fluorite-type AuIn2 | BEEF-vdW | density of states within about 0.4 eV of the Fermi level 0.370 states/eV per atom